Calculated properties

| Formula | Space group | System | Theory | Result |
|---|---|---|---|---|
| AlGa₃Se₆ | R3, rhombohedral | - | DFT-PBEsol | VRH shear modulus G 24.29 GPa; Hill-averaged Young's modulus 65.80 GPa; C11 122.4 GPa; C12 65.91 GPa; C13 44.55 GPa; C33 125.2 GPa |
| ClIIn₂ | Amm2, orthorhombic | - | rev-vdW-DF2 | cell volume per atom 34 A^3/atom |
| Cd₂S₄SeZn₃ | R3m, rhombohedral | 0.5 GPa | PET-MAD-S 1.6 (machine-learned potential) | cell volume per atom 22 A^3/atom |
| BiSbV₆ | P6̄m2, hexagonal | (112̄0) biaxial strain, ε∥ = +3%, ε⊥ = 0 | DFT-PBE | density of states N(E) averaged over approximately EF ± 0.2 eV 0.838 states/eV per atom; energy difference ΔE with respect to the unstrained lattice 22.46 meV atom⁻¹; mean in-plane stress σ∥ (positive = tensile) 7.365 GPa |